According to GGA-PBE, Bi1 I1 K2 O6 in Fm-3m, no. 225 has a total magnetic moment per atom of 0.00 Bohr magnetons per atom. According to r²SCAN, F3 Fe1 Li1 in Cmc2_1, no. 36 has a total magnetic moment per atom of 0.00 Bohr magnetons per atom. At the r²SCAN level, GdAgAu in I4mm shows a total magnetic moment per atom of 0.00 Bohr magnetons per atom. At the r²SCAN level, PaNiSi in P-3m1 shows a total magnetic moment per atom of 0.00 Bohr magnetons per atom. According to r²SCAN, TlTaO3 in I41md has a total magnetic moment per atom of 0.00 Bohr magnetons per atom. According to r2SCAN+U+rVV10, Br3 Fe1 In1 in Pnma, no. 62 has a total magnetic moment per atom of 0.00 Bohr magnetons per atom. At the r2SCAN+D4 level, 1T-hafnium(IV) sulfide in P-3m1, no. 164 shows a total magnetic moment per atom of 0.00 Bohr magnetons per atom. At the GGA-PBE level, Al2 Nb4 Si1 Ti1 in I4/mcm, no. 140 shows a total magnetic moment per atom of 0.00 Bohr magnetons per atom. At the HSE level, Ba2 Cu1 O8 P2 in C2/m, no. 12 shows a total magnetic moment per atom of 0.00 Bohr magnetons per atom. At the GGA-PBE level, C1 Si2 Th1 Ti2 in P4/mmm, no. 123 shows a total magnetic moment per atom of 0.00 Bohr magnetons per atom. According to r²SCAN, Fe1 S4 Zn3 in P-4m2, no. 115 has a total magnetic moment per atom of 0.00 Bohr magnetons per atom. At the r²SCAN level, C2 Dy1 Mn1 in Amm2, no. 38 (remark: 4f moments left out) shows a total magnetic moment per atom of 0.62 Bohr magnetons per atom.